Ca2 S4 Sn1 Sr1 (space group P2/m) by r2SCAN+rVV10 → Bader volume averaged over Sr sites 18.2 Å^3, Bader volume averaged over Ca sites 13.5 Å^3, Bader volume averaged over Sn sites 22.9 Å^3, Bader volume averaged over S sites 31.9 Å^3
Ni1 O6 Sb1 Sr2 (space group I4/m) by r2SCAN+U → Bader volume averaged over Sr sites 15.4 Å^3, Bader volume averaged over Ni sites 7.7 Å^3, Bader volume averaged over Sb sites 8.6 Å^3, Bader volume averaged over O sites 12.4 Å^3
Cu1 La3 Zn2 (space group P4/mmm) by DFT-r2SCAN → Bader volume averaged over La sites 25.2 Å^3, Bader volume averaged over Cu sites 25.3 Å^3, Bader volume averaged over Zn sites 26.7 Å^3
Fe1 Ge2 Nb2 (space group C2/m) by DFT-r2SCAN → Bader volume averaged over Nb sites 15.4 Å^3, Bader volume averaged over Fe sites 12.3 Å^3, Bader volume averaged over Ge sites 17.0 Å^3
C10H6Br4Cl2CuN2 (space group C2/c) by r2SCAN+rVV10 → Bader volume averaged over Cu sites 12.3 Å^3, Bader volume averaged over C sites 10.1 Å^3, Bader volume averaged over N sites 12.3 Å^3, Bader volume averaged over H sites 5.7 Å^3, Bader volume averaged over Br sites 34.7 Å^3, Bader volume averaged over Cl sites 31.1 Å^3
Ca2 Cr1 O4 (space group Pna2_1) by r2SCAN+U → Bader volume averaged over Ca sites 11.8 Å^3, Bader volume averaged over Cr sites 7.8 Å^3, Bader volume averaged over O sites 14.5 Å^3
Ag1 F6 Hg1 In1 (space group P4_2nm) by DFT-r2SCAN → Bader volume averaged over Ag sites 20.2 Å^3, Bader volume averaged over Hg sites 19.0 Å^3, Bader volume averaged over In sites 11.4 Å^3, Bader volume averaged over F sites 15.6 Å^3
CoNi2Pt (space group Cm) by DFT-r2SCAN → Bader volume averaged over Co sites 10.5 Å^3, Bader volume averaged over Ni sites 10.6 Å^3, Bader volume averaged over Pt sites 16.3 Å^3
Ag1 La2 Ni3 Si4 (space group P-4m2) by DFT-r2SCAN → Bader volume averaged over La sites 20.0 Å^3, Bader volume averaged over Ni sites 14.9 Å^3, Bader volume averaged over Ag sites 18.5 Å^3, Bader volume averaged over Si sites 16.5 Å^3
Na1 Ni1 Se3 U1 (space group Cmcm) by DFT-r2SCAN → Bader volume averaged over Na sites 10.3 Å^3, Bader volume averaged over Ni sites 14.1 Å^3, Bader volume averaged over U sites 20.1 Å^3, Bader volume averaged over Se sites 32.7 Å^3
Cs2Bi2PuS6 (space group C2/m) by r2SCAN+rVV10 → Bader volume averaged over Cs sites 37.6 Å^3, Bader volume averaged over Bi sites 22.1 Å^3, Bader volume averaged over Pu sites 19.0 Å^3, Bader volume averaged over S sites 32.3 Å^3
C3 Cr2 P3 Ti4 (space group C2/c) by DFT-r2SCAN → Bader volume averaged over Ti sites 8.5 Å^3, Bader volume averaged over Cr sites 8.9 Å^3, Bader volume averaged over C sites 12.3 Å^3, Bader volume averaged over P sites 18.3 Å^3
Ga1 Ni6 Y2 (space group C2/m) by DFT-r2SCAN → Bader volume averaged over Y sites 14.3 Å^3, Bader volume averaged over Ni sites 14.4 Å^3, Bader volume averaged over Ga sites 14.9 Å^3
Co1 Ge3 Nd1 (space group I4mm) by DFT-r2SCAN → Bader volume averaged over Nd sites 19.4 Å^3, Bader volume averaged over Co sites 14.2 Å^3, Bader volume averaged over Ge sites 19.0 Å^3
Cu1 Mn1 O12 V4 (space group C2) by r2SCAN+U → Bader volume averaged over Cu sites 9.2 Å^3, Bader volume averaged over Mn sites 9.3 Å^3, Bader volume averaged over V sites 7.5 Å^3, Bader volume averaged over O sites 15.9 Å^3
B4 Ti2 V1 (space group Immm) by DFT-r2SCAN → Bader volume averaged over Ti sites 9.5 Å^3, Bader volume averaged over V sites 8.5 Å^3, Bader volume averaged over B sites 9.3 Å^3